{"compound": "amorphous InGaZnO₄ generated with a cooling rate of 270 K/ps", "system": "Zn atom (neighbours O at 1.91, 1.93 and 2.09 Å; H at 1.72 Å; nearest metal In at 3.16 Å; 1.72 Å from the defect) at an O vacancy holding one H (charge +1; as H on metal; the missing O was bonded to 2 In and 1 Zn; nearest metals Zn at 1.9 Å, In at 2.1 Å, In at 2.3 Å, Ga at 3.2 Å and Ga at 3.3 Å)", "method": "DFT (r2SCAN)", "remark": "such values missed their lab check; a learned potential made the glass", "⁶⁷Zn NMR quadrupolar coupling parameter C_Q [MHz]": 17.3, "electric-field-gradient (EFG) asymmetry η": 0.62}